{"formula": "HfRuNiZn", "sg": "Pmmm", "case": "titanium-on-hafnium substitution, doped with 12.5% titanium", "xc": "DFT (r2SCAN)", "density of states within about 0.4 eV of the Fermi level [states/eV per atom]": 0.258}
{"formula": "Mo3Cu4Al4", "sg": "Cm", "case": "neutral copper monovacancy (site 1 of 4), cell size N_atoms = 33", "xc": "DFT (r2SCAN)", "density of states within about 0.4 eV of the Fermi level [states/eV per atom]": 0.518}